First-principles data

At the r2SCAN level, C₂MgSSc₄ in P6̄m2 shows an a-axis length of 3.390 Å, a unit-cell edge length c of 14.13 Å, a mass density of 3.071 g/cc, an average nearest-neighbour interatomic distance of 2.475 Å and a min. internuclear distance of 2.280 Å.
At the LDA level, the (11-20) surface of Pb4CdS3Se2 in R3m (4.2 Å film) shows an ionization energy of 5.08 eV.
According to r²SCAN+D3(BJ)-ATM, PdPtZr₆(100) in I4/mmm (t_film = 11.7 Å) (remark: doubtful: it includes the strain energy of another functional's geometry) has an E_surf of 1.87 J m⁻².
At the PBEsol level, Ni₄PtSc₅(110) in P4/mmm (t_film = 8.9 Å) shows a work function φ of 3.55 eV.
At the PBEsol level, a Vac_{O}× center (site 4 of 4) in silver(II) sulfate in P1̄ (36 atoms per supercell, pure elements as reference) shows a formation energy E_f of 1.84 eV.
At the PBEsol level, cobalt monoxide(112̄0) in P6₃mc (t_film = 8.6 Å) (remark: not the ground state) shows a maximum site-projected spin moment of 1.661 μB.
According to HSE06, Mn₃O₆Re(010) in P2₁/c (t_film = 5.2 Å) (remark: not the ground state) has an ionization energy of 5.53 eV.
At the vdW-DF3-opt1 level, ordered Ca₃Ga₀.₅Al₀.₅(100) in I4/mmm (t_film = 5.2 Å) (remark: doubtful) shows a DOS within ~0.2 eV of E_F of 0.989 states/eV per atom.
At the r2SCAN level, Co5Ga6 in Immm shows an a-axis length of 4.016 Å, a lattice constant b of 5.578 Å, a unit-cell edge length c of 12.04 Å, a mass density of 8.781 g/cc, an average nearest-neighbour interatomic distance of 2.432 Å and a min. internuclear distance of 2.420 Å.
According to PBEsol, a (010) film of Pt₂W (thickness ≈ 8 Å, Ir substituted for the outermost Pt) has a DOS within ~0.2 eV of E_F of 1.193 states/eV per atom.
According to PBEsol, Cr₂Pt₄Rh₃ in C2/m (remark: not the ground state) has a magnetization M of 0.29 μ_B/atom.
At the PBEsol level, Co₂Sc₂Zn in Immm shows a frequency of the lowest Γ-point optical mode (negative values denote imaginary frequencies) of 134.7 cm⁻¹.
According to r2SCAN, Ca2PtAu in Fm-3m has an a-axis length of 7.067 Å.
According to MACE-MPA-0 (machine-learned potential), ordered Ba₀.₅Sr₁.₅CuO₃ in C2 has a shear sound speed (polycrystalline) of 3.032 km s⁻¹ and a Debye temperature Θ_D from the average sound velocity of 401.8 K.
According to PBEsol, As₄BiLa₅(110) in I4/mmm (t_film = 9.3 Å) has a work function φ of 3.69 eV.
According to HSE06, a Zn_{In} center (next to 4 Po) in AgAtIn₂Po₃ in P1 (site fraction 1/8) (remark: doubtful: it includes the strain energy of another functional's geometry) has a substitution energy E_sub of 0.60 eV.
At the mBEEF level, BaMg₂S₂Te in Immm (remark: doubtful: it includes the strain energy of another functional's geometry) shows a mixing energy relative to BaMg₂S₃ and BaMg₂Te₃ in the Immm structure of 17.31 meV atom⁻¹.
At the PET-OMat-S (machine-learned potential) level, the (010) surface of Sc3Rh in Pnma (12.6 Å film) shows an E_surf of 1.04 J m⁻².
According to r2SCAN, a neutral Cu interstitial in KTlCl2 in P4/mmm (32-atom cell, from the pure elements) has a formation energy E_f of 2.57 eV.
According to HSE06, a Vac_{La}× center in GaLa₂Zn₇ in P4̄m2 (30 atoms per supercell, pure elements as reference) (remark: doubtful: it includes the strain energy of another functional's geometry) has a formation energy E_f of 3.93 eV.
At the PET-OMat-S (machine-learned potential) level, Cu2Sn3Pb in Pn-3m shows a Voigt–Reuss–Hill shear modulus of 15.44 GPa, a Young's modulus (Voigt–Reuss–Hill average) of 42.59 GPa, a maximum phonon frequency at Γ (simulation cell) of 140.1 cm⁻¹, a mixing energy relative to CuSn₂ and CuPb₂ in the Fm3̄m structure of 6.536 meV atom⁻¹, a Poisson's ratio (Voigt–Reuss–Hill average) of 0.379 and a longitudinal acoustic velocity (polycrystalline average) of 3.126 km s⁻¹.
At the PET-OMat-S (machine-learned potential) level, HfTiZr8In2 in C2/m shows a cell volume per atom of 22.3 Å^3/atom.
According to PBEsol, AuBaPd₂(101̄0) in R3̄m (t_film = 6.7 Å) has a work function φ of 3.41 eV.
At the r²SCAN+rVV10 level, AlCo₂W(110) in P4/mmm (t_film = 9.6 Å) shows a work function φ of 4.81 eV.
According to B3LYP, CFNSSn in Pnma has a theoretical bandgap energy of 4.00 eV.
At the WC level, Ag₂Mg₃Rh(101) in P4/mmm (t_film = 9.1 Å) shows a DOS within ~0.2 eV of E_F of 0.368 states/eV per atom.
According to vdW-DF2, a Hf_{Y} center in ScTe₂Y₂ in P4/mbm (site fraction 1/12) has a DOS within ~0.4 eV of E_F of 1.069 states/eV per atom.
At the PBEsol level, Al₃GaGe₂W₃(001) in C2 (t_film = 13.3 Å) shows a work function φ of 4.42 eV.
According to r2SCAN, an O_{N} center in NZr₄ in Pm3̄m (site fraction 1/8) has a DOS within ~0.4 eV of E_F of 0.801 states/eV per atom.
According to HSE06, a neutral Hf-on-Ca antisite in Ca2HfPt7P3 in I-4m2 (26-atom cell) has a DOS within ~0.4 eV of E_F of 0.289 states/eV per atom.
At the r2SCAN level, beta-AlPt(110) (t_film = 8.6 Å) shows a work function φ of 4.79 eV.
According to HSE12, B₄Ba₅F₂O₁₀ in C2/c has a theoretical largest eigenvalue gap in the neighborhood of the Fermi level of 6.859 eV and a theoretical energy of the lowest unoccupied state relative to the highest occupied state of 6.859 eV.